We ran MACE-MPA-0 (machine-learned potential) on Cr2W5 in C2/m (remark: without LO-TO splitting) and found that its top optical phonon is 283 cm-1.
We ran DFT-HSE06 on SnPSe in Pnna, #52 (-3% biaxial strain in the (001) plane, other dimensions held) and found that its calculated smallest direct gap is 2.219 eV.
We ran MACE-MPA-0+D3(BJ) (machine-learned potential) on ordered SrSi₀.₅Ge₀.₅H₆ in R3̄m, #166 (-1.2% biaxial strain in the (0001) plane) and found that its energy relative to the unstrained cell is 0.778 meV/atom and its mean in-plane stress, positive in tension is -1.053 GPa.
When ordered In₀.₆Al₀.₂Ga₀.₂P₀.₂As₀.₈ in C2, #5 (-4.5% biaxial strain in the (100) plane) is calculated with DFT-PBEsol, the volume is 24.2 Å³/atom.
When FeMn2Si2 in Immm is calculated with vdW-DF-cx (remark: doubtful: it includes the strain energy of another functional's geometry), the energy of formation is -0.20 eV/atom.
We ran DFT-PBEsol on Ag₉Cu in P4/m, #83 (-3% biaxial strain in the (100) plane) and found that its density of states within about 0.2 eV of the Fermi level is 0.263 states/eV per atom, its energy relative to the unstrained cell is 13.19 meV/atom and its mean in-plane stress, positive in tension is -4.598 GPa.
When ordered Hf₀.₅Zr₀.₅SnS₄ in C2/m, #12 is calculated with DFT-PBEsol, the calculated smallest direct gap is 0.332 eV.
We ran DFT-HSE06 on Na3SbTe4 in Cmmm and found that its calculated band gap is 0.00 eV.